Calculated properties

* amorphous Ga-Zn oxide (Ga:Zn = 1:2), Zn atom (bonded to 4 O; 3.74 Å from the defect) at interstitial H (charge -1; as a hydroxyl; nearest metals Ga at 2.3 Å, Ga at 2.5 Å, Ga at 2.6 Å, Zn at 3.1 Å and Zn at 3.1 Å): HSE06 on r²SCAN geometries (remark: such values missed their lab check; a learned potential made the glass; metals trap two of the electrons, and in HSE06 such forms are almost never as stable as charge +1) electric quadrupole interaction constant C_Q(⁶⁷Zn) 14.3 MHz
* amorphous form of InGaZnO4, Zn atom (neighbours O at 1.89, 1.95, 2.01 and 2.04 Å; nearest metal In at 2.99 Å; 3.77 Å from the defect) at interstitial H (charge +1; as a hydroxyl; nearest metals Ga at 2.3 Å, In at 2.6 Å, Ga at 2.6 Å, Zn at 2.7 Å and Ga at 2.9 Å): r2SCAN (remark: such values missed their lab check; a learned potential made the glass) electric quadrupole interaction constant C_Q(⁶⁷Zn) -21.4 MHz, EFG asymmetry parameter η 0.41